{"formula": "β-Si3N4(0001) with 6.0 × 10¹⁴ Cl/cm² and 6.0 × 10¹⁴ NH/cm²", "case": "etch step (*N)2(*NH)SiCl + HF(g) → (*N)(*NH)SiClF + *NH (HF breaking the Si-N back bond (to *N)), 1.50 nm² surface cell", "xc": "r²SCAN+rVV10", "equilibrium length of the product's new Si-F bond [Å]": 1.60, "equilibrium length of the product's new N-H bond [Å]": 1.02}